Compound  Space group  System  Method  Remark  Log10 of the solubility in S atoms per host atom (100 °C)  Log10 of the solubility in S atoms per host atom (400 °C)  Log10 of the solubility in S atoms per host atom (800 °C)
trinickel aluminide  Pm3̄m  sulfur interstitial (Sᵢ), under 1 bar each of H2S and H2, if no compound forms  RPBE on rescaled r²SCAN geometries  not checked against measurements; run without spin, though r2SCAN would give the crystal moments  -23.4  -14.6  -10.4
ZrSi2  Cmcm  interstitial S, S takes a site of Si and pushes that atom out, under 1 bar of S2, if no compound forms  r²SCAN+rVV10 on rescaled r²SCAN geometries  not checked against measurements  -37.6  -22.8  -15.9
moly disilicide  I4/mmm  sulfur interstitial (Sᵢ), under 1 bar each of H2S and H2, if no compound forms  r²SCAN+rVV10 on rescaled r²SCAN geometries  not checked against measurements  -90.6  -51.3  -33.0
ZrN  Fm-3m  interstitial S, S takes a site of N and pushes that atom out, under 1 bar each of H2S and H2, if no compound forms  r²SCAN+rVV10 on rescaled r²SCAN geometries  not checked against measurements; the lowest interstitial has a host atom off its site, which may take a high barrier to reach; in the undisturbed crystal it would dissolve less, bind to vacancies much more strongly and perhaps move faster; the small cell strains the interstitial, raising its energy  -70.9  -40.2  -25.8